| Compound | Symmetry | Case | Method | Result |
|---|---|---|---|---|
| rhombohedral Sr₂SnI₆ | R3̄m, rhombohedral | under 1 GPa | HSE06+D3 | theoretical smallest direct gap 2.722 eV |
| MnPtNi2 | P4/mmm | at 2.5 GPa | r2SCAN meta-GGA | volume 12.4 Å³/atom |